Formula  Symmetry  System  Method  Surface energy [J/m2]
B3 Ir1 Nb2  P-3m1, No. 164  (0001)-oriented surface  r2SCAN  1.5
Ge7 Hf10  P-31m, No. 162  (10-12)-oriented surface  r2SCAN  1.8
GeSb(PO4)3  R-3  (01-12) surface  r2SCAN  0.9
Hf1 Si2 Ta3  Cmmm, No. 65  (110)-oriented surface  r2SCAN  2.6
Al1 Ga1 Nb1  Imm2, No. 44  (110)-oriented surface  r2SCAN  1.2
Ba3SnSi3Se  Cc  (010) surface  r2SCAN+rVV10  0.6
Mg1 Nb1 O3  P-1, No. 2  (112)-oriented surface  r2SCAN  1.3
Ni7 Si1  P4₃32, No. 212  (100)-oriented surface  r2SCAN  2.4